Task: estimate the PBEsol result for ordered SnSe0.5S0.5 (C2/m, No. 12).
Answer: calculated band gap Eg 0.00 eV

Q: What does M11-L give for CaO (quicklime) (-0.8% uniaxial strain along [110])?
A: The calculated band gap Eg is 4.25 eV.
As measured, unstrained CaO (rock-salt, Fm-3m) has a band gap of 7.09 eV.

Task: estimate the HSE06 result for AuTa (P4/mmm, No. 123) (on the lattice of TaPt).
Answer: electronic DOS in a window of about ±0.2 eV centered on the Fermi energy 0.507 states/eV per atom and mean magnitude of the group velocity on the Fermi surface 7.997 10⁵ m/s

Task: estimate the PBEsol result for WNbTa4 (C2/m, No. 12).
Answer: lowest q = 0 optical phonon frequency ν_opt (minus sign if imaginary) 109.5 cm⁻¹

Task: estimate the HSE06 result for SnZn2PdBa (Imm2, No. 44) (at 2 GPa).
Answer: calculated band gap Eg 0.00 eV

Q: What does r²SCAN give for HfAlC2 (P4/mmm)?
A: The cell volume per atom is 11.4 A^3/atom.

Task: estimate the PET-OMat-S (machine-learned potential) result for GaCu2ScO4 (P-3m1, No. 164).
Answer: B0 139 GPa

Q: What does r²SCAN+rVV10 give for ZrMo2O8 (zirconium molybdate) (C2/m, No. 12) (+3.38% shear strain between [100] and [010])?
A: The strain energy per atom is 2.205 meV atom⁻¹ and the shear stress component is 1.468 GPa.